DFT results

Task: estimate the SevenNet-0+D3(BJ) (machine-learned potential) result for HfNaO5P (C2/c, #15).
Answer: energy of formation -2.86 eV per atom

Q: What does r2SCAN+D4 give for C7H6N4Se3 (P-1) (remark: doubtful: it includes the strain energy of another functional's geometry)?
A: The energy of formation is 0.11 eV per atom.

Q: What does hybrid DFT (HSE06) give for ordered ZrMoSi0.25Ge0.75 (Pm, #6)?
A: The energy of formation is -0.72 eV per atom.

Task: estimate the DFT (PBEsol) result for GaPRh5 (P4/mmm, #123).
Answer: energy of formation -0.43 eV per atom

Task: estimate the SOGGA result for Ag2BeGeS4 (I-4, #82).
Answer: energy of formation -0.43 eV per atom

Task: estimate the RPA@PBEsol result for CoNi2Zn (P4/mmm, #123) (remark: doubtful: it includes the strain energy of another functional's geometry).
Answer: energy of formation -0.10 eV per atom

Task: estimate the DFT (PBEsol) result for Al2CoCrPt2Ti2 (F222, #22).
Answer: energy of formation -0.66 eV per atom

Task: estimate the DFT (r2SCAN) result for Ba2BiKO5 (Immm, #71).
Answer: energy of formation -2.05 eV per atom

Task: estimate the DFT (PBEsol) result for CoGe4Ni4Ru2 (P3m1, #156).
Answer: energy of formation -0.18 eV per atom

Task: estimate the DFT (PBEsol) result for In2Ga5P5Sb2 (R3m).
Answer: energy of formation -0.21 eV per atom

Q: What does DFT (r2SCAN) give for FrK2NbO4 (I-42m, #121)?
A: The energy of formation is -2.37 eV per atom.

Q: What does hybrid DFT (HSE06) give for Co2Fe4Pd (I4mm, #107) (remark: doubtful: it includes the strain energy of another functional's geometry)?
A: The energy of formation is -0.22 eV per atom.

Q: What does DFT (PBEsol) give for FeRh4AgGa2 (P4/mmm)?
A: The energy of formation is -0.31 eV per atom.

Q: What does rev-vdW-DF2 give for Bi2S2Se (R-3m)?
A: The energy of formation is -0.42 eV per atom.

Task: estimate the PET-OMat-S (machine-learned potential) result for CrTa4NbGe6 (P2/m).
Answer: energy of formation 0.12 eV per atom

Task: estimate the SevenNet-0 (machine-learned potential) result for CoFe3Pd3 (R3m, #160).
Answer: energy of formation 0.02 eV per atom